Calculated properties

Q: What does r2SCAN give for Cd2La (space group P6/mmm, no. 191)?
A: The density of states within about 0.2 eV of the Fermi level is 0.727 states/eV per atom, the mean Fermi velocity is 5.138 10⁵ m/s, the Drude plasma energy (mean over directions) is 4.521 eV, the Drude plasma energy (in the basal plane) is 3.782 eV, the Drude plasma energy (along c) is 5.720 eV and the resistivity times mean free path, ρλ (mean over directions) is 13.19 10⁻¹⁶ Ω m².